{"formula": "EuHO", "sg": "R-3m", "case": "ε_biax = -3% in the (0001) plane", "xc": "PBEsol+SOC", "magnetic moment [μB per atom]": 2.0}
{"formula": "Ga3MnRu4", "sg": "R-3m", "xc": "optB86b-vdW", "remark": "not the ground state", "magnetic moment [μB per atom]": 0.3}
{"formula": "AuCuV6", "sg": "Pm-3", "xc": "r2SCAN+rVV10", "remark": "doubtful", "magnetic moment [μB per atom]": 0.3}
{"formula": "VS2 (vanadium disulfide)", "sg": "R-3m", "xc": "DFT-HSE06", "magnetic moment [μB per atom]": 0.3}